Simulation summary

| Formula | Symmetry | Case | Theory | Remark | ¹⁷⁷Hf isotropic hyperfine parameter a_iso [MHz] | Axial part (A∥ − A_iso)/2 of the ¹⁷⁷Hf hyperfine tensor [MHz] |
|---|---|---|---|---|---|---|
| monoclinic hafnium dioxide | P21/c, monoclinic | copper in an interstitial position paired with a substitutional nitrogen impurity at the oxygen site, charge +1, spin 1/2, on the O site with 3 Hf at a mean 2.08 Å, about C1 symmetry, nucleus: Hf with 7 O at 2.04 to 2.23 Å and 1 Cu at 2.54 Å, 2.54 Å from the atom with the most spin | hybrid DFT (HSE06) | hardly checked against measurements for such a metal; the isotropic part lacks core polarization | -5.25 | -0.30 |